Simulation summary

crystal & system & method & remark & result \\
\hline
hydrogen at an interstitial site near the junction of orthorhombic-phase Hf$_{0.5}$Zr$_{0.5}$O$_{2}$(100) and amorphous SiO$_{2}$ & depth of 6.4 Å in amorphous SiO$_{2}$ from interface 1, 1 O neighbor(s) in charge state +1, 1 Si neighbor(s) in charge state -1 & HSE & one site in one model; a metastable level; the H stays a proton, with its electrons on the stack's own atoms; this method missed its lab check & trap level E$_{t}$(+1/0) referenced to E$_{V}$ of orthorhombic Hf$_{0.5}$Zr$_{0.5}$O$_{2}$ 4.76 eV; ε(+1/0) below the CBM of orthorhombic Hf$_{0.5}$Zr$_{0.5}$O$_{2}$ 0.81 eV; E$_{t}$ − E$_{v}$ (+1/0), a-SiO$_{2}$ 5.18 eV; thermodynamic transition level (+1/0), energy below the conduction band minimum of amorphous SiO$_{2}$ 2.29 eV \\
an O vacancy with 2 N in place of 2 O beside it near the interface of orthorhombic Hf0.5Zr0.5O2(100) on amorphous Al2O3 & 0.0 Å into the amorphous Al2O3 from interface 1 & r²SCAN & one site in one model; a metastable level in HSE06; involves a charge at which two N have bonded as N2 or its anion; includes a wider rearrangement of the stack; the same calculation in HSE06 missed its lab check & trap level E$_{t}$(+5/+4) referenced to E$_{V}$ of orthorhombic Hf$_{0.5}$Zr$_{0.5}$O$_{2}$ 1.30 eV; trap level E$_{t}$(+4/+3) referenced to E$_{V}$ of orthorhombic Hf$_{0.5}$Zr$_{0.5}$O$_{2}$ 1.90 eV; trap level E$_{t}$(+3/+2) referenced to E$_{V}$ of orthorhombic Hf$_{0.5}$Zr$_{0.5}$O$_{2}$ 1.15 eV; trap level E$_{t}$(+2/+1) referenced to E$_{V}$ of orthorhombic Hf$_{0.5}$Zr$_{0.5}$O$_{2}$ 3.31 eV \\